Calculated properties

the yttrium indium tantalum oxide YInTa2O8 (P2) (at the lattice parameters of LaYTa2O8) was studied in DFT-HSE06, where its strong-absorption onset (α = 10 μm⁻¹) equals 5.205 eV, its 589 nm reflectivity equals 12.41 %, its refractive index n (λ = 589 nm) equals 2.088, its absorption index k at 589 nm equals 0.000, its refractive index n (λ = 193 nm) equals 2.914 and its absorption index k at 193 nm equals 0.918. Experimentally, CdGeP2 (chalcopyrite, I-42d) has a refractive index of 3.15 (at 10600 nm). CdGeP2 (P-4m2) was studied in mTASK, where its strong-absorption onset (α = 10 μm⁻¹) equals 2.432 eV, its 589 nm reflectivity equals 25.76 %, its refractive index n (λ = 589 nm) equals 3.025, its absorption index k at 589 nm equals 0.316, its refractive index n (λ = 193 nm) equals 2.143 and its absorption index k at 193 nm equals 2.161. Within DFT-HSE06, the indium tin oxide InSnO3 (P-31m) ((0001) biaxial strain, ε = -0.8%) is found to have a strong-absorption onset (α = 10 μm⁻¹) of 3.748 eV, a 589 nm reflectivity of 11.61 %, a refractive index n (λ = 589 nm) of 2.034, an absorption index k at 589 nm of 0.000, a refractive index n (λ = 193 nm) of 1.766 and an absorption index k at 193 nm of 0.856. Within evGW@r2SCAN, Cl3OP (Pmn21) (external pressure of 3 GPa) is found to have a strong-absorption onset (α = 10 μm⁻¹) of 9.227 eV, a 589 nm reflectivity of 5.504 %, a refractive index n (λ = 589 nm) of 1.613, an absorption index k at 589 nm of 0.000, a refractive index n (λ = 193 nm) of 1.730 and an absorption index k at 193 nm of 0.000. Within HSEsol, GeHfO3 (Pm-3m) is found to have a strong-absorption onset (α = 10 μm⁻¹) of 3.303 eV, a 589 nm reflectivity of 22.01 %, a refractive index n (λ = 589 nm) of 2.768, an absorption index k at 589 nm of 0.000, a refractive index n (λ = 193 nm) of 1.710 and an absorption index k at 193 nm of 1.759. O2SeSr4Te (Amm2) was studied in DFT-r2SCAN, where its strong-absorption onset (α = 10 μm⁻¹) equals 3.753 eV, its 589 nm reflectivity equals 15.34 %, its refractive index n (λ = 589 nm) equals 2.288, its absorption index k at 589 nm equals 0.002, its refractive index n (λ = 193 nm) equals 1.784 and its absorption index k at 193 nm equals 1.614. the strontium niobium selenide SrNb2Se6 (P-31m) was studied in DFT-r2SCAN, where its strong-absorption onset (α = 10 μm⁻¹) equals 0.997 eV, its 589 nm reflectivity equals 40.74 %, its refractive index n (λ = 589 nm) equals 3.079, its absorption index k at 589 nm equals 2.036, its refractive index n (λ = 193 nm) equals 1.654 and its absorption index k at 193 nm equals 1.365. Within HSEsol, 3R beta-CuCNS (R3m) is found to have a strong-absorption onset (α = 10 μm⁻¹) of 4.294 eV, a 589 nm reflectivity of 14.65 %, a refractive index n (λ = 589 nm) of 2.240, an absorption index k at 589 nm of 0.000, a refractive index n (λ = 193 nm) of 1.612 and an absorption index k at 193 nm of 1.152. Within HSE12s, monoclinic Cu2GeS3 (Cc) is found to have a strong-absorption onset (α = 10 μm⁻¹) of 1.937 eV, a 589 nm reflectivity of 32.26 %, a refractive index n (λ = 589 nm) of 3.488, an absorption index k at 589 nm of 0.674, a refractive index n (λ = 193 nm) of 2.508 and an absorption index k at 193 nm of 1.484. Within DFT-r2SCAN, the hafnium zirconium molybdenum oxide HfZrMo4O16 (C2) ((001) biaxial strain, ε = +1%) is found to have a strong-absorption onset (α = 10 μm⁻¹) of 3.691 eV, a refractive index n (λ = 589 nm) of 2.411, an absorption index k at 589 nm of 0.000 and a refractive index n (λ = 193 nm) of 2.071. the lutetium tantalum sulfide LuTaS4 (P2/c) was studied in DFT-r2SCAN, where its strong-absorption onset (α = 10 μm⁻¹) equals 1.913 eV, its 589 nm reflectivity equals 37.32 %, its refractive index n (λ = 589 nm) equals 3.945, its absorption index k at 589 nm equals 0.850, its refractive index n (λ = 193 nm) equals 2.204 and its absorption index k at 193 nm equals 1.873. Bi2Se3 (P-421c) was studied in DFT-PBEsol, where its strong-absorption onset (α = 10 μm⁻¹) equals 1.340 eV, its 589 nm reflectivity equals 50.57 %, its refractive index n (λ = 589 nm) equals 4.287, its absorption index k at 589 nm equals 2.596, its refractive index n (λ = 193 nm) equals 1.023 and its absorption index k at 193 nm equals 1.600. In the lab, unstrained SnTe (Fm-3m) shows a refractive index of 6.5 (at 1000 nm, 298 K). Within M06-2X, rock-salt SnTe (Fm-3m) (+1% uniaxial strain along [111]) is found to have a strong-absorption onset (α = 10 μm⁻¹) of 2.442 eV, a 589 nm reflectivity of 48.80 %, a refractive index n (λ = 589 nm) of 5.635, an absorption index k at 589 nm of 0.001, a refractive index n (λ = 193 nm) of 0.576 and an absorption index k at 193 nm of 3.040. Within DFT-r2SCAN, As2CsMg3PZn (Pmm2) (ε_biax = -1.5% in the (010) plane, all other strains zero) is found to have a strong-absorption onset (α = 10 μm⁻¹) of 2.768 eV, a 589 nm reflectivity of 27.21 %, a refractive index n (λ = 589 nm) of 3.175, an absorption index k at 589 nm of 0.131, a refractive index n (λ = 193 nm) of 1.223 and an absorption index k at 193 nm of 2.124. Ga2TiO5 (Cmcm) was studied in DFT-r2SCAN, where its strong-absorption onset (α = 10 μm⁻¹) equals 3.926 eV, its 589 nm reflectivity equals 13.78 %, its refractive index n (λ = 589 nm) equals 2.181, its absorption index k at 589 nm equals 0.000, its refractive index n (λ = 193 nm) equals 2.611 and its absorption index k at 193 nm equals 0.934. Within DFT-PBEsol, N8Si3Sn3 (Pm) is found to have a strong-absorption onset (α = 10 μm⁻¹) of 3.094 eV, a 589 nm reflectivity of 19.25 %, a refractive index n (λ = 589 nm) of 2.561, an absorption index k at 589 nm of 0.075, a refractive index n (λ = 193 nm) of 2.561 and an absorption index k at 193 nm of 0.957. the rubidium lanthanum yttrium oxide Rb2LaYO4 (P2/m) (at the lattice parameters of K2LaYO4) was studied in DFT-PBEsol, where its strong-absorption onset (α = 10 μm⁻¹) equals 4.406 eV, its 589 nm reflectivity equals 12.43 %, its refractive index n (λ = 589 nm) equals 2.089, its absorption index k at 589 nm equals 0.000, its refractive index n (λ = 193 nm) equals 2.279 and its absorption index k at 193 nm equals 0.929. Within evGW0@r2SCAN, the gold aluminum indium selenide AuAl3In2Se8 (P-4) is found to have a strong-absorption onset (α = 10 μm⁻¹) of 3.241 eV, a 589 nm reflectivity of 22.75 %, a refractive index n (λ = 589 nm) of 2.812, an absorption index k at 589 nm of 0.174, a refractive index n (λ = 193 nm) of 2.602 and an absorption index k at 193 nm of 1.611. Within HSE06+D3(BJ), Hf2S7SeZr2 (P3m1) is found to have a strong-absorption onset (α = 10 μm⁻¹) of 2.350 eV, a 589 nm reflectivity of 31.50 %, a refractive index n (λ = 589 nm) of 3.555, an absorption index k at 589 nm of 0.115, a refractive index n (λ = 193 nm) of 2.566 and an absorption index k at 193 nm of 1.700. the zinc titanium oxide ZnTiO3 (Pnma) (at the lattice parameters of CdTiO3) was studied in evGW@r2SCAN, where its strong-absorption onset (α = 10 μm⁻¹) equals 4.598 eV, its 589 nm reflectivity equals 15.62 %, its refractive index n (λ = 589 nm) equals 2.307, its absorption index k at 589 nm equals 0.000, its refractive index n (λ = 193 nm) equals 1.888 and its absorption index k at 193 nm equals 1.606. Within rev-vdW-DF2, PtS3Se3Zr2 (R3) is found to have a strong-absorption onset (α = 10 μm⁻¹) of 1.123 eV, a 589 nm reflectivity of 42.55 %, a refractive index n (λ = 589 nm) of 3.548, an absorption index k at 589 nm of 2.005, a refractive index n (λ = 193 nm) of 1.796 and an absorption index k at 193 nm of 1.777. Within TASK, the strontium cobalt tantalum oxide Sr2CoTaO6 (Fm-3m) is found to have a strong-absorption onset (α = 10 μm⁻¹) of 3.184 eV, a 589 nm reflectivity of 18.18 %, a refractive index n (λ = 589 nm) of 2.482, an absorption index k at 589 nm of 0.102, a refractive index n (λ = 193 nm) of 2.348 and an absorption index k at 193 nm of 1.440. Within DFT-r2SCAN, CoH4K2O10Te2 (P-1) is found to have a strong-absorption onset (α = 10 μm⁻¹) of 1.181 eV, a 589 nm reflectivity of 11.66 %, a refractive index n (λ = 589 nm) of 1.368, an absorption index k at 589 nm of 0.766, a refractive index n (λ = 193 nm) of 1.760 and an absorption index k at 193 nm of 0.297. the zinc indium aluminum selenide Zn3InAlSe6 (R3) ((0001) biaxial strain, ε = +1.5%) was studied in DFT-HSE06, where its strong-absorption onset (α = 10 μm⁻¹) equals 3.697 eV, its 589 nm reflectivity equals 19.10 %, its refractive index n (λ = 589 nm) equals 2.553, its absorption index k at 589 nm equals 0.001, its refractive index n (λ = 193 nm) equals 2.360 and its absorption index k at 193 nm equals 1.604. When unstrained BeO (hexagonal, P63mc) is measured, the refractive index is 1.719 (293 K). Within DFT-HSE06, β-BeO ((100) biaxial strain, ε = +2%) is found to have a strong-absorption onset (α = 10 μm⁻¹) of 9.599 eV, a 589 nm reflectivity of 5.723 %, a refractive index n (λ = 589 nm) of 1.629, an absorption index k at 589 nm of 0.000, a refractive index n (λ = 193 nm) of 1.727 and an absorption index k at 193 nm of 0.000. the lanthanum yttrium oxide La7YO12 (Pm) (external pressure of 3 GPa) was studied in PBE0-1/3, where its strong-absorption onset (α = 10 μm⁻¹) equals 6.578 eV, its 589 nm reflectivity equals 11.26 %, its refractive index n (λ = 589 nm) equals 2.010, its absorption index k at 589 nm equals 0.000, its refractive index n (λ = 193 nm) equals 2.490 and its absorption index k at 193 nm equals 0.108. O8Si2SnZr (I-4) (ε_biax = +3% in the (001) plane, all other strains zero) was studied in DFT-r2SCAN, where its strong-absorption onset (α = 10 μm⁻¹) equals 3.795 eV, its 589 nm reflectivity equals 12.86 %, its refractive index n (λ = 589 nm) equals 2.118, its absorption index k at 589 nm equals 0.000, its refractive index n (λ = 193 nm) equals 2.407 and its absorption index k at 193 nm equals 0.567. Within DFT-r2SCAN, the lanthanum aluminum gallium oxide La2AlGaO6 (R-3) is found to have a strong-absorption onset (α = 10 μm⁻¹) of 5.369 eV, a 589 nm reflectivity of 13.11 %, a refractive index n (λ = 589 nm) of 2.135, an absorption index k at 589 nm of 0.000, a refractive index n (λ = 193 nm) of 2.544 and an absorption index k at 193 nm of 0.982. Mg2HgZnTe4 (P3m1) was studied in M08-SO, where its strong-absorption onset (α = 10 μm⁻¹) equals 3.700 eV, its 589 nm reflectivity equals 17.70 %, its refractive index n (λ = 589 nm) equals 2.452, its absorption index k at 589 nm equals 0.000, its refractive index n (λ = 193 nm) equals 2.724 and its absorption index k at 193 nm equals 1.327. Within DD-RSH-CAM, the silver rubidium potassium chloride AgRbK2Cl4 (P2/m) is found to have a strong-absorption onset (α = 10 μm⁻¹) of 8.538 eV, a 589 nm reflectivity of 4.408 %, a refractive index n (λ = 589 nm) of 1.532, an absorption index k at 589 nm of 0.000, a refractive index n (λ = 193 nm) of 1.658 and an absorption index k at 193 nm of 0.000. Within DFT-HSE06, Ge2K2O7PbSr (P3) is found to have a strong-absorption onset (α = 10 μm⁻¹) of 5.018 eV, a 589 nm reflectivity of 7.836 %, a refractive index n (λ = 589 nm) of 1.778, an absorption index k at 589 nm of 0.000, a refractive index n (λ = 193 nm) of 1.919 and an absorption index k at 193 nm of 0.748. In the lab, N2SiZn (Pna21) shows a refractive index of 2.179 (film, at 676.4 nm, in the basal plane, TE min guided mode, assumed to be n_x). Within DFT-r2SCAN, wurtzite-derived N2SiZn (+3.6% shear deformation between [100] and [010]) is found to have a strong-absorption onset (α = 10 μm⁻¹) of 5.327 eV, a 589 nm reflectivity of 14.23 %, a refractive index n (λ = 589 nm) of 2.212, an absorption index k at 589 nm of 0.000, a refractive index n (λ = 193 nm) of 2.880 and an absorption index k at 193 nm of 0.864.